Simulation summary

formula	case	functional	remark	relative electronic energy of the second intermediate (bond cleaved, new group at the center, separated reactants set to zero) [kJ mol⁻¹]
HF attack on a SiH$_{2}$(GeH$_{3}$)-GeH$_{3}$ cluster representing SiGe with Si–Ge bond rupture in aqueous medium	associative pathway, 4 additional explicit waters, etchant concentration 1 mol/L	ωB97M-V/SMD//B3LYP-D4	this method missed its lab check; a structure keeps a stray imaginary mode	33.2